{"formula": "3C-SiC", "sg": "F-43m", "case": "interstitial C, 3C polytype, charge +1, spin 1/2, about D2 symmetry, nucleus: C with 1 C at 1.31 Å and 2 Si at 1.83 Å, part of the defect and with the most spin, mean of 2 alike", "xc": "PBEsol on HSE06 geometries", "isotropic ¹³C hyperfine coupling a [MHz]": 11.0, "axial ¹³C hyperfine coupling b (A∥ = a + 2b) [MHz]": 33.6, "net spin on the atom (in its Voronoi cell) [electrons]": 0.317}